First-principles data

bare W(110), reaction [C2H5O]* + Mo(PhEt)2 → [C2H5O]Mo(PhEt)* + PhEt (Mo(PhEt)2 = bis(ethylbenzene)molybdenum) at a full inhibitor layer of ethanol (bound by EtOH → C2H5O* + ½ H2; 6.7 per nm²), less one molecule per cell,, 1.48 nm² cell / r2SCAN+rVV10 (remark: not checked against measurements; the reference layer relaxed to a lower form) / ΔE_rxn (separated reactants → separated products) 2.59 eV
clean TiN(100), ordered monolayer of the phosphonic acid C8H19O3P (R-PO(OH)2 → RPO3* + H2, R = octyl), 3.74 molecules/nm², 1 per cell / optB88-vdW on rev-vdW-DF2 geometries (remark: not checked against measurements) / per-molecule reaction energy ΔE_r (from the uncoated surface and gaseous reactant, ΔE_r < 0 favorable) -3.78 eV
Al at the coherently matched interface of an h-BN bilayer with Cu(111), one impurity atom per 0.66 nm², near-coincidence match of 1:1 surface cells, in-plane rotation 0°, misfit accommodated by straining BN 0.7% and 0.7% / rev-vdW-DF2 (remark: the same calculation in r2SCAN missed its lab check; an idealized interface, with no sites tried inside the BN; includes a transfer of charge that parted faces wouldn't have) / Rice-Wang change in work of separation per solute atom, solute on the BN fracture surface (negative if embrittling) 3.71 eV
NH2/NH-terminated amorphous Si3N4 (4.3 NH2/nm², 4.3 NH/nm²), MoO2Cl2 adsorbed on a full inhibitor layer of benzotriazole (bound by benzotriazole + NH2* → C6H4N3* + NH3; 3.4 per nm²), less one molecule per cell,, 10 Pa gas pressure, 1.16 nm² cell / transition-state theory on r2SCAN+rVV10 (remark: not checked against measurements; one patch of a glass that a learned potential made; the slab has a lower form; with estimated vibrations) / log10 of the equilibrium fractional coverage by the intact molecule at 400 °C, ignoring reactions -5.2
an isolated pair of neutral Zn and Pd atoms, lowest electronic state found, spin-unrestricted / scalar-relativistic r2SCAN / ⟨S²⟩(R = 0.3 Å) 1.00 / ⟨S²⟩(R = 0.35 Å) 2.01 / ⟨S²⟩(R = 0.4 Å) 2.01 / ⟨S²⟩(R = 0.45 Å) 2.07 / ⟨S²⟩(R = 0.5 Å) 0.00 / ⟨S²⟩(R = 0.6 Å) 0.00
gaseous H2CS, name: thioformaldehyde / B2GP-PLYP-D3(BJ)//ωB97X-D3(BJ) (remark: not checked against measurements) / EA_vert 0.24 eV / adiabatic electron affinity 0.50 eV / vertical detachment energy of the anion 0.60 eV
monoclinic HfO2 (P21/c), Mn-for-Hf substitution, charge 0, spin 3/2, about C1 symmetry, nucleus: Hf with 7 O at 2.05 to 2.27 Å, 3.29 Å from the atom with the most spin / DD-PBE0 on HSE06 geometries / Voronoi spin population of the atom 0.004 electrons
clean (0001) surface of hexagonal La2O3, surface O atom (bonded to 4 La; 1.1 Å below the adsorbate-free surface's top heavy atom) beside reacted acetic acid (split into C2H3O2 (on La) and H (on O)), areal coverage of 0.83 per square nanometer / HSE06 ΔSCF on r2SCAN+rVV10 geometries (remark: its lab check passed, but had no case like this; the substrate's O line converged slowly; other products may be lower; a little less sure, as it converged slowly) / O 1s core-level shift with respect to the substrate line -0.20 eV
Hf2NiP (P21/m), structure optimized with r2SCAN, axes chosen so that c > a > b / LAK + Boltzmann transport with a constant mean free path (remark: the same calculation in r2SCAN missed its lab check; so anisotropic that a polycrystal's value can lie far from the mean) / apparent Hall density at T = 295 K based on the magnitude of the average R_H 1.46 ×10²² cm⁻³ / Hall mobility at 295 K normalized to a 1 nm mean free path 2.12 cm² V⁻¹ s⁻¹
NiAl (Pm-3m), Zn migration by the vacancy mechanism, on Ni's site, paired with a vacancy of Ni / PBEsol on r2SCAN geometries (remark: not checked against measurements; an upper bound; activation energies built on it missed their lab check) / E_m (3D) 2.71 eV / maximum saddle-point energy of the dopant-moving jumps, with the lowest dopant–vacancy pair as zero 1.35 eV
gas-phase reaction Si(OiPr)4 + NH3 → Si(NH2)(OiPr)3 + iPrOH / ωB97M-V//PBE0-D3(BJ) (remark: not checked against measurements) / reaction enthalpy at 298 K 55.8 kJ mol⁻¹ / Gibbs free energy of reaction at 298 K and 1 bar 40 kJ mol⁻¹ / Gibbs free energy of reaction at 500 K and 1 bar 27 kJ mol⁻¹ / Gibbs free energy of reaction at 700 K and 1 bar 13 kJ mol⁻¹
Ru adatom on Ir(110) / RPBE (remark: the same calculation in r2SCAN+rVV10 missed its lab check on barriers; functionals disagree on its spin) / lowest-barrier direction's hop activation energy 0.735 eV / second-lowest directional hopping barrier for surface diffusion 1.376 eV / exchange-mechanism migration barrier of the adatom at the surface 0.971 eV
bare ruthenium(0001), HfCl4 adsorbed on a full inhibitor layer of HCOOH (bound by HCOOH → CHO2* + ½ H2; 7.6 per nm²), less one molecule per cell,, 1.57 nm² supercell / rev-vdW-DF2//r2SCAN+rVV10 (remark: not checked against measurements; the inhibitors move aside, over an unknown barrier) / non-dissociative adsorption energy (negative if bound) -1.62 eV
elementary step AlCl2* + CuCl* → AlCl3* + Cu* on Al-terminated θ-CuAl2(001) / rev-vdW-DF2 (remark: this method missed its lab check) / E_a relative to separately adsorbed reactants 0.37 eV
Mn_W–H_ad defect pair in a free-standing trigonal-prismatic (2H) WSe2 monolayer / dielectric-dependent range-separated hybrid r2SCAN (remark: the same atoms are lower as another defect; such values missed their lab check) / (+/0) donor level above the valence band 0.72 eV / donor ionization energy (+/0) 1.86 eV / Fermi-level position of the +1/0 charge-state transition, with the vacuum level as zero -5.05 eV / acceptor ionization energy (0/-) 1.58 eV / (0/-) acceptor level below the conduction band 1.00 eV / Fermi-level position of the 0/-1 charge-state transition, with the vacuum level as zero -4.19 eV
amorphous In2O3 (a-In2O3), In atom (bonded to 6 O at 2.12 to 2.35 Å), defect-free, melt-quenched sample 2 / LAK on r2SCAN geometries (remark: such values missed their lab check, which had only other elements; a learned potential made the glass; the sign means little, as η is near 1) / nuclear quadrupole interaction constant C_Q(¹¹⁵In) 159 MHz